Simulation summary

Crystal & System & Functional & Remark & Result \\
\hline
Ge(111), with one H on each top Ge atom & etch step (*Ge)GeCl3 + Cl(g) → *Ge• + GeCl4(g) (Cl• breaking the last Ge-Ge back bond; once the site has reacted with 2 HCl), 1.25 nm² cell & HSE06-D3(BJ)//r2SCAN+rVV10 & not checked against measurements; without the halogen atom's spin-orbit coupling & adsorption energy of the unreacted molecule (negative = exothermic) -0.29 eV \\
the reaction SiH3CH3* → SiH2CH3* + H* on Si-terminated tetragonal MoSi2(112) precovered with 1.8 C6H6 per nm² & 1.65 nm² cell & harmonic transition-state theory on r2SCAN+rVV10//rev-vdW-DF2 & the same calculation in rev-vdW-DF2 missed its lab check on clean surfaces' barriers; an adsorbed state may be short-lived & log₁₀(k_−1/s⁻¹), reverse step, per site with θ = 1 for each reacting adsorbate, T = 300 °C 2.2 \\